Computed values

According to DFT-LDA, wz-GaN with a cation-site B concentration of 12.5% (stress-free, one quasi-random Ga42B6N48 cell, single domain) (remark: not checked against measurements) has an e31 piezoelectric coefficient of -0.38 C m⁻², an e15 piezoelectric coefficient of -0.25 C m⁻² and an e31,eff of a substrate-clamped thin film of -0.52 C m⁻². At the r²SCAN level, wurtzite AlN with Mg on 16.7% of the cation sites and Ti on 16.7% of the cation sites ((0001) film at +3% biaxial strain, one quasi-random Al32Mg8Ti8N48 cell, single domain) (remark: not checked against measurements) shows an e31 piezoelectric coefficient of -0.43 C m⁻², an e15 piezoelectric coefficient of -0.03 C m⁻² and an e31,eff of a substrate-clamped thin film of -2.57 C m⁻². According to r²SCAN, polar o-Hf₀.₅Zr₀.₅O₂ with 18.8% of the cations replaced by Er and 4.69% of the O sites left vacant as compensation (stress-free, one quasi-random Hf13Zr13Er6O61 cell, single domain, axis 1 the long one and 3 along the polarization as counted from fluorite) (remark: not checked against measurements; the polar phase is strongly distorted; a more distorted form of the stress-free polar phase is lower) has an e31 piezoelectric coefficient of -0.24 C m⁻², an e32 piezoelectric coefficient of -0.78 C m⁻², an e15 piezoelectric coefficient of 0.07 C m⁻² and an e24 piezoelectric coefficient of 0.69 C m⁻². According to DFT-LDA, lanthanum- and silicon-doped Pca2_1 ZrO₂ with the two dopants on 12.5% and 6.25% of the cation sites respectively and 3.12% of the O sites vacant for charge compensation (stress-free, one quasi-random Zr26La4Si2O62 cell, single domain, axis 1 the long one and 3 along the polarization as counted from fluorite) (remark: not checked against measurements; the polar phase is strongly distorted) has an e31 piezoelectric coefficient of -1.66 C m⁻², an e32 piezoelectric coefficient of -0.67 C m⁻², an e15 piezoelectric coefficient of 0.06 C m⁻² and an e24 piezoelectric coefficient of 0.79 C m⁻². At the GGA-PBEsol level, wurtzite GaN alloyed with Li and P at 8.33% and 8.33% of the cation sites, respectively (stress-free, one quasi-random Ga40Li4P4N48 cell, single domain) (remark: not checked against measurements) shows an e31 piezoelectric coefficient of -0.43 C m⁻², an e15 piezoelectric coefficient of -0.25 C m⁻² and an e31,eff of a substrate-clamped thin film of -0.55 C m⁻². At the r2SCAN+rVV10 level, polar o-Hf₀.₅Zr₀.₅O₂ with 12.5% of the cations replaced by Yb and 3.12% of the O sites left vacant as compensation (stress-free, one quasi-random Hf14Zr14Yb4O62 cell, single domain, axis 1 the long one and 3 along the polarization as counted from fluorite) (remark: not checked against measurements) shows an e31 piezoelectric coefficient of 0.12 C m⁻², an e32 piezoelectric coefficient of -1.12 C m⁻², an e15 piezoelectric coefficient of 0.23 C m⁻² and an e24 piezoelectric coefficient of 0.76 C m⁻². At the DFT-LDA level, polar o-ZrO₂ with 6.25% of the cations replaced by Gd and 1.56% of the O sites left vacant as compensation ((001) film at -2% biaxial strain, one quasi-random Zr30Gd2O63 cell, single domain, axis 1 the long one and 3 along the polarization as counted from fluorite) (remark: not checked against measurements; the polar phase is strongly distorted) shows an e31 piezoelectric coefficient of 7.65 C m⁻², an e32 piezoelectric coefficient of -2.26 C m⁻², an e15 piezoelectric coefficient of 0.43 C m⁻² and an e24 piezoelectric coefficient of 1.39 C m⁻². At the DFT-LDA level, polar o-Hf₀.₅Zr₀.₅O₂ with 6.25% of the cations replaced by Ba and 3.12% of the O sites left vacant as compensation ((111) film at +2% biaxial strain, one quasi-random Hf15Zr15Ba2O62 cell, single domain, axis 1 the long one and 3 along the polarization as counted from fluorite) (remark: not checked against measurements; the polar phase is strongly distorted) shows an e31 piezoelectric coefficient of -0.93 C m⁻², an e32 piezoelectric coefficient of -1.48 C m⁻², an e15 piezoelectric coefficient of 0.00 C m⁻² and an e24 piezoelectric coefficient of 0.45 C m⁻².